DFT results

diamond cubic Si (Fd-3m), Pt on Si's site next to S on Si's site, charge -2, C1 symmetry, atom: the defect's S, with 2 Si as neighbours
functional: r²SCAN
bond angle Si-S-Si: 125 degrees